Calculated properties

According to PBE+D3(BJ), Sn3S5Se (P3m1) (-2.25% biaxial strain in the (0001) plane) has a volume of 22.4 Å³ per atom.